DFT results

compound; system; theory; mean length of its Si-Si bonds to the surface (before the kick) [Å]; Si-H bond length within the group (before the kick) [Å]; Q_Bader(group) before recoil [e]
hydrogen-terminated silicon (111) surface with one H on each topmost atom; recoil ejection of SiH from the surface, whole SiH group kicked along the outward surface normal, 3 Si–Si bonds to the surface, group's Si atom 1.50 Å below the topmost atom, 1.15 nm² cell, 0 K; r²SCAN; 2.35; 1.50; 0.05